At the DFT-r2SCAN level, Ga2 Pd1 Sr2 (C2/m) shows a field gradient Vzz (Pd) of -5.43 ×10²¹ V/m², a field gradient's asymmetry (Pd) of 0.82, a quadrupole coupling size (Pd) of 86.7 MHz and a highest NQR line (Pd) of 23.6 MHz.
According to DFT-r2SCAN, Rh5Pt6Zn (Immm) has a field gradient Vzz (Zn) of 0.26 ×10²¹ V/m², a field gradient's asymmetry (Zn) of 0.19, a quadrupole coupling size (Zn) of 0.769 MHz and a highest NQR line (Zn) of 0.229 MHz.
At the r2SCAN+rVV10 level, As3 Ba6 N1 (R-3) shows a field gradient Vzz (As) of 3.51 ×10²¹ V/m², a field gradient's asymmetry (As) of 0.62, a quadrupole coupling size (As) of 26.4 MHz and a highest NQR line (As) of 14.0 MHz.
According to DFT-r2SCAN, Al1 Ca6 Zn5 (Cmmm) has a field gradient Vzz (Al) of -0.25 ×10²¹ V/m², a field gradient's asymmetry (Al) of 0.58, a quadrupole coupling size (Al) of 0.879 MHz and a highest NQR line (Al) of 0.249 MHz.
At the r2SCAN+rVV10 level, SrCd2As2 (P-3m1) shows a field gradient Vzz (As) of -0.82 ×10²¹ V/m², a field gradient's asymmetry (As) of 0.00, a quadrupole coupling size (As) of 6.15 MHz and a highest NQR line (As) of 3.08 MHz.
According to r2SCAN+rVV10, Ag1 Cr1 Rb1 Te3 (P2$_1$/m) has a field gradient Vzz (Rb) of -2.28 ×10²¹ V/m², a field gradient's asymmetry (Rb) of 0.84, a quadrupole coupling size (Rb) of 7.36 MHz, a highest NQR line (Rb) of 4.09 MHz, a field gradient Vzz (Ag) of -3.83 ×10²¹ V/m² and a field gradient's asymmetry (Ag) of 0.28.
According to DFT-r2SCAN, Mg1 O3 Pd1 (R3c) has a field gradient Vzz (Mg) of 0.84 ×10²¹ V/m², a field gradient's asymmetry (Mg) of 0.00, a quadrupole coupling size (Mg) of 4.03 MHz, a highest NQR line (Mg) of 1.21 MHz, a field gradient Vzz (O) of 14.1 ×10²¹ V/m² and a field gradient's asymmetry (O) of 0.78.
At the DFT-r2SCAN level, Mn3 W1 Zr2 (R-3m) shows a field gradient Vzz (Mn) of -2.96 ×10²¹ V/m², a field gradient's asymmetry (Mn) of 0.43, a quadrupole coupling size (Mn) of 23.6 MHz and a highest NQR line (Mn) of 6.85 MHz.
According to DFT-r2SCAN, Ca2 In1 Mg1 (Cmcm) has a field gradient Vzz (Ca) of -1.01 ×10²¹ V/m², a field gradient's asymmetry (Ca) of 0.84, a quadrupole coupling size (Ca) of 0.992 MHz, a highest NQR line (Ca) of 0.196 MHz, a field gradient Vzz (Mg) of -1.35 ×10²¹ V/m² and a field gradient's asymmetry (Mg) of 0.38.
At the r2SCAN+rVV10 level, Cl3 K1 Pb1 (Cmcm) shows a field gradient Vzz (K) of -0.52 ×10²¹ V/m², a field gradient's asymmetry (K) of 0.75, a quadrupole coupling size (K) of 0.761 MHz, a highest NQR line (K) of 0.415 MHz, a field gradient Vzz (Pb) of 4.09 ×10²¹ V/m² and a field gradient's asymmetry (Pb) of 0.95.
According to DFT-r2SCAN, Al4 Ga3 Pd1 Sr2 (P-4m2) has a field gradient Vzz (Sr) of -2.17 ×10²¹ V/m², a field gradient's asymmetry (Sr) of 0.29, a quadrupole coupling size (Sr) of 16.0 MHz, a highest NQR line (Sr) of 2.65 MHz, a field gradient Vzz (Pd) of -2.95 ×10²¹ V/m² and a field gradient's asymmetry (Pd) of 0.00.
At the DFT-r2SCAN level, Au1 Nb2 Ta3 (P4/mmm) shows a field gradient Vzz (Nb) of 5.21 ×10²¹ V/m², a field gradient's asymmetry (Nb) of 0.00, a quadrupole coupling size (Nb) of 40.3 MHz and a highest NQR line (Nb) of 6.71 MHz.
At the r2SCAN+rVV10 level, Cr1 Cs2 Ni1 S4 (Fddd) shows a field gradient Vzz (S) of -3.64 ×10²¹ V/m², a field gradient's asymmetry (S) of 0.24, a quadrupole coupling size (S) of 6.11 MHz and a highest NQR line (S) of 3.09 MHz.
According to DFT-r2SCAN, Hf4Pd7Ga6 (Im-3m) has a field gradient Vzz (Hf) of 35.5 ×10²¹ V/m², a field gradient's asymmetry (Hf) of 0.00, a quadrupole coupling size (Hf) of 2896 MHz, a highest NQR line (Hf) of 621 MHz, a field gradient Vzz (Ga) of 1.96 ×10²¹ V/m² and a field gradient's asymmetry (Ga) of 0.00.
At the r2SCAN+rVV10 level, Ac1 Na3 Te6 Y2 (C2/m) shows a field gradient Vzz (Y) of -0.25 ×10²¹ V/m², a field gradient's asymmetry (Y) of 0.48, a field gradient Vzz (Ac) of 5.07 ×10²¹ V/m² and a field gradient's asymmetry (Ac) of 0.19.
At the DFT-r2SCAN level, Sc2Ir3Si4 (Cmce) shows a field gradient Vzz (Sc) of -2.95 ×10²¹ V/m², a field gradient's asymmetry (Sc) of 0.56, a quadrupole coupling size (Sc) of 15.7 MHz and a highest NQR line (Sc) of 3.25 MHz.
According to DFT-r2SCAN, Cu2 Gd1 O4 (I4$_1$/a) has a field gradient Vzz (Gd) of 3.00 ×10²¹ V/m², a field gradient's asymmetry (Gd) of 0.39, a quadrupole coupling size (Gd) of 92.0 MHz, a highest NQR line (Gd) of 47.1 MHz, a field gradient Vzz (Cu) of -9.51 ×10²¹ V/m² and a field gradient's asymmetry (Cu) of 0.16.
According to DFT-r2SCAN, Al1 Cu2 Ge1 S4 (I-42m) has a field gradient Vzz (S) of 7.47 ×10²¹ V/m², a field gradient's asymmetry (S) of 0.58, a quadrupole coupling size (S) of 12.5 MHz and a highest NQR line (S) of 6.62 MHz.
According to DFT-r2SCAN, Al4 Ga3 Mo2 (C2/m) has a field gradient Vzz (Mo) of -11.4 ×10²¹ V/m², a field gradient's asymmetry (Mo) of 0.41, a quadrupole coupling size (Mo) of 6.06 MHz and a highest NQR line (Mo) of 1.76 MHz.
According to DFT-r2SCAN, Ag3 Ca2 Pd1 (Cm) has a field gradient Vzz (Pd) of -5.34 ×10²¹ V/m², a field gradient's asymmetry (Pd) of 0.92, a quadrupole coupling size (Pd) of 85.1 MHz and a highest NQR line (Pd) of 22.8 MHz.
At the DFT-r2SCAN level, La2 P4 Pd3 Rh1 (P-4m2) shows a field gradient Vzz (La) of -1.99 ×10²¹ V/m², a field gradient's asymmetry (La) of 0.69, a quadrupole coupling size (La) of 9.91 MHz, a highest NQR line (La) of 2.02 MHz, a field gradient Vzz (Rh) of -2.67 ×10²¹ V/m² and a field gradient's asymmetry (Rh) of 0.00.
According to r2SCAN+rVV10, C$_{32}$H$_{24}$Br$_4$N$_8$O$_{10}$Zn (P-1) has a field gradient Vzz (Zn) of -3.12 ×10²¹ V/m², a field gradient's asymmetry (Zn) of 0.95, a quadrupole coupling size (Zn) of 9.21 MHz and a highest NQR line (Zn) of 2.46 MHz.
At the DFT-r2SCAN level, K1 Li6 O6 Ta1 (R-3m) shows a field gradient Vzz (O) of 1.34 ×10²¹ V/m², a field gradient's asymmetry (O) of 0.53, a quadrupole coupling size (O) of 0.831 MHz and a highest NQR line (O) of 0.237 MHz.
According to DFT-r2SCAN, Cd1 Ga1 Rh2 (P4/mmm) has a field gradient Vzz (Rh) of 0.97 ×10²¹ V/m², a field gradient's asymmetry (Rh) of 0.00, a field gradient Vzz (Cd) of 1.57 ×10²¹ V/m², a field gradient's asymmetry (Cd) of 0.00, a field gradient Vzz (Ga) of -1.21 ×10²¹ V/m² and a field gradient's asymmetry (Ga) of 0.00.